DFT results

With r2SCAN+D3(BJ), we obtain for chlorine in Cmce (at 6 GPa) a softest optical mode frequency at q = 0 (negative if unstable) of 74.35 cm-1.

With rev-vdW-DF2, we obtain for rhombohedral arsenic (-2.4% biaxial strain in the (0001) plane) a softest optical mode frequency at q = 0 (negative if unstable) of 191.6 cm-1.

With vdW-DF-C09, we obtain for Cl₂FI in P-1 a softest optical mode frequency at q = 0 (negative if unstable) of 42.48 cm-1.

With Stillinger-Weber (force field), we obtain for ordered CdS₀.₂Se₀.₂Te₀.₆ in R3m a softest optical mode frequency at q = 0 (negative if unstable) of 33.35 cm-1.

Calculations on ordered Ti₀.₅Hf₀.₅Mn₂ in P-3m1 with SevenNet-0 (machine-learned potential) yield a softest optical mode frequency at q = 0 (negative if unstable) of 65.73 cm-1.

Calculations on AgAlMo₂O₈ in P-3m1 with PBEsol yield a softest optical mode frequency at q = 0 (negative if unstable) of -64.37 cm-1, an orientationally averaged electronic relative permittivity εr,∞ of 3.828, an orientationally averaged refractive index in the long-wavelength limit of 1.957 and a linear birefringence (e-ray index minus o-ray index) of -0.141.

Calculations on Hg₅S₂Te₄Zn in P3m1 with SOGGA yield a softest optical mode frequency at q = 0 (negative if unstable) of 13.54 cm-1.

Calculations on Co₅Ti in Cm with MACE-MPA-0 (machine-learned potential) yield a softest optical mode frequency at q = 0 (negative if unstable) of 110.5 cm-1.

Calculations on Ru4Co2PdNi in Amm2 with PET-OMat-S (machine-learned potential) yield a softest optical mode frequency at q = 0 (negative if unstable) of 95.37 cm-1.

Calculations on CuPd₂Sn in Fm-3m with r2SCAN yield a softest optical mode frequency at q = 0 (negative if unstable) of 123.8 cm-1.

Calculations on CuSnSb2 in I-42d with r2SCAN yield a softest optical mode frequency at q = 0 (negative if unstable) of 51.00 cm-1.

Calculations on CdCu₂GeS₂Te₂ in Fmm2 with PET-MAD-S 1.6+D3(BJ) (machine-learned potential) yield a softest optical mode frequency at q = 0 (negative if unstable) of 38.11 cm-1.

Calculations on SnHg5SeTe5 in Pm with PET-OMat-S (machine-learned potential) yield a softest optical mode frequency at q = 0 (negative if unstable) of -59.66 cm-1.

With PET-OMat-S (machine-learned potential), we obtain for Br₂IK in R-3m a softest optical mode frequency at q = 0 (negative if unstable) of 43.86 cm-1.

Calculations on ordered Mg₀.₅Cd₀.₅Se₀.₅Te₀.₅ in R3m (+2% biaxial strain in the (10-10) plane, other dimensions held) with PBEsol yield a softest optical mode frequency at q = 0 (negative if unstable) of 41.85 cm-1.

With PBEsol, we obtain for BiCu₂In₃ in Fmm2 a softest optical mode frequency at q = 0 (negative if unstable) of 63.14 cm-1.

Calculations on CdPb₂S₄Sn in Pmm2 with SevenNet-0 (machine-learned potential) yield a softest optical mode frequency at q = 0 (negative if unstable) of -93.23 cm-1.

With rVV10, we obtain for Nb2ReS6 in Cm a softest optical mode frequency at q = 0 (negative if unstable) of 141.9 cm-1.

Calculations on O₉Si₄Sr in P-6c2 with PBEsol yield a softest optical mode frequency at q = 0 (negative if unstable) of 73.13 cm-1, an orientationally averaged electronic relative permittivity εr,∞ of 2.851, an orientationally averaged refractive index in the long-wavelength limit of 1.688 and a linear birefringence (e-ray index minus o-ray index) of -0.014.

With PET-OMat-S (machine-learned potential), we obtain for Fe₇GaN₂ in P4/mmm a softest optical mode frequency at q = 0 (negative if unstable) of 86.22 cm-1.

Calculations on AsBrS in P-1 with rVV10 yield a softest optical mode frequency at q = 0 (negative if unstable) of 28.40 cm-1.

Calculations on Ga3Al5PAs7 in R3m with MACE-MPA-0 (machine-learned potential) yield a softest optical mode frequency at q = 0 (negative if unstable) of 32.80 cm-1.

Calculations on B₂GeHf₄Zn in P-6m2 with PET-MAD-S 1.6 (machine-learned potential) yield a softest optical mode frequency at q = 0 (negative if unstable) of 49.50 cm-1.

With SevenNet-l3i5+D3(BJ) (machine-learned potential), we obtain for In2GaSe2S in P3m1 a softest optical mode frequency at q = 0 (negative if unstable) of 12.94 cm-1.